Computed values

gaseous P2H4 (name: diphosphane) was studied in G0W0@ωB97X-D3(BJ)//ωB97X-D3(BJ) (remark: not checked against measurements), where its binding energy of occupied level 6 (counted from the highest, with levels of like energy grouped) equals 21.7 eV.